DFT results

DFT (r2SCAN) gives interstitial iodine (I_i) diffusion in nickel silicide NiSi (space group Pnma, orthorhombic) (kick-out geometry at rest (I replaces Si, which is ejected), at the highest saddle point of 3D diffusion, nearest neighbours 2 Ni + 5 Si, Ni and Si host atoms relaxed off their sites) a shortest iodine-nickel distance of 2.39 angstrom, a shortest iodine-silicon distance of 2.57 angstrom, an off-center displacement of I from the vacancy at the nearest ideal Ni site of 0.92 angstrom and an I displacement from the center of the nearest Si vacancy of 1.6 angstrom.